Simulation summary

We ran DFT (PBEsol) on Ag2CuIn2 (C2/m) and found that its density of states within about 0.2 eV of the Fermi level is 0.301 states/eV per atom.

When Mg4La4CdAg3In4 (P-43m) is calculated with DFT (PBEsol), the bulk modulus is 58 GPa.